Simulation summary

## clean amorphous Al2O3, surface Al atom (bonded to 3 O, and to Br of the adsorbate; 0.1 Å below the adsorbate-free surface's top heavy atom) beside reacted HBr (split into Br (on Al) and H (on O)), coverage 0.90 per nm²
r2SCAN+rVV10 results
remark: one small patch, and a learned potential made the glass; other products may be lower
shortest Al-O bond distance: 1.71 Å
largest bonded Al–O distance: 1.82 Å
Al–Br bond length to the adsorbate: 2.28 Å